Task: estimate the r2SCAN meta-GGA result for monoclinic Ba₂BiInO₆ (C2/m).
Answer: volume 15.2 Å3/atom

Task: estimate the VASP (PBEsol with hybrid band edges) result for Si grown at 900 °C and doped with Ga to 10^19.85 cm⁻³.
Answer: log₁₀ of the hole density in cm⁻³ 19.85, log10 of the solubility limit in cm⁻³ 19.47 and dopant supersaturation 0.179 eV

Task: estimate the r2SCAN meta-GGA result for orthorhombic CaAl₂ThO₆ (Pmc2₁).
Answer: theoretical minimum direct band gap 5.11 eV

Measurements on Hg3S2F2 (I213) find a density of 8.68 g/cm³ (powder, X-ray density).
Task: estimate the r2SCAN meta-GGA result for cubic Hg₃S₂F₂ (I2₁3).
Answer: crystal density 8.53 g/cm^3, signed distance to the hull of all other phases (positive above) -52 meV atom⁻¹ and E_coh per atom 2.19 eV per atom